Calculated properties

| compound | symmetry | method | remark | electron band mass [m₀] |
|---|---|---|---|---|
| dysprosium nickel oxide DyNi2O6 | #162 | DFT-r2SCAN | doubtful | 5.58 |
| AsVO4 | #141 | DFT-r2SCAN | - | 0.74 |